[r2SCAN+rVV10] ferroelectric Pca2_1 ZrO2(111) film sandwiched between Ru(0001) electrodes under short-circuit conditions, 6 cation planes thick, hcp Ru strained to fit the film, abrupt single-domain model, polarization counted from cubic fluorite, polarized from bottom to top, with one O vacancy just under cation plane 3 from the bottom (by its place in the cubic fluorite), on a site that is fourfold in the bulk, one per 46 Å², neutral cell, planes counted from the interface that the polarization points away from (remark: not checked against measurements): density of states at the Fermi level in cation plane 1 = 0.090 per eV per cation, density of states at the Fermi level in cation plane 2 = 0.074 per eV per cation, density of states at the Fermi level in cation plane 3 = 0.27 per eV per cation, density of states at the Fermi level in cation plane 4 = 0.0077 per eV per cation, density of states at the Fermi level in cation plane 5 = 0.0060 per eV per cation, density of states at the Fermi level in cation plane 6 = 0.11 per eV per cation
[r2SCAN+rVV10] Cd1 Mg3 Te4 (space group P-43m), Ru at the Cd position (Ru_{Cd}), ordered phase of the alloy (remark: the spin is unsure): unpaired electrons (charge +2) = 0.0, unpaired electrons (charge +1) = 1, unpaired electrons (charge 0) = 4, unpaired electrons (charge -1) = 3, local moment on the Ru atom (charge +1, in its PAW sphere) = 0.71 μB, local moment on the Ru atom (charge 0, in its PAW sphere) = 2.85 μB